A Re-on-Si substitution (Re_Si) in orthorhombic Si2CN4 (space group Aea2, #41) was studied in HSE06 (remark: spin-orbit coupling matters here, and is left out; less sure for a partly filled d or f shell; the carriers may be the host's own; a charge may not be stable; the host's gap may be too narrow), where its ε(-/3-) − Ev equals 4.51 eV and its Ec − ε(-/3-) equals 1.27 eV.
N/InAs(110) (single adatom, bare surface) was studied in r2SCAN+rVV10 (remark: this method missed its lab check on barriers; the adatom is metastable, as it's lower once it enters or rearranges the surface; it may sink or react before it hops), where its lowest hopping diffusion barrier equals 1.071 eV.
Within r2SCAN molecular dynamics, the recoil ejection of TiF from the surface of fluorinated anatase TiO2(101), with 5.2 terminal F and 5.2 bridging F per nm² (outward-normal kick to the whole TiF group incl. shared ligands, 5 Ti-O and 1 F-Ti bonds to the surface, Ti 2.80 Å below the highest atom, 1.16 nm² cell, 0 K) (remark: not checked against measurements; it passes close to another atom; the threshold for a recoil of one of its atoms alone could be quite different) is found to have a threshold recoil energy for ejection of Ti as TiF3 of 24.2 eV.
A Zn atom (bonded to 4 O at 1.91 to 2.01 Å) in amorphous Ga-Zn oxide (Ga:Zn = 1:1) (defect-free, quenched sample 7) was studied in r2SCAN (remark: such values missed their lab check; a learned potential made the glass), where its ⁶⁷Zn quadrupole coupling constant (C_Q) equals 18.9 MHz and its asymmetry ηQ of the quadrupole coupling tensor equals 0.25.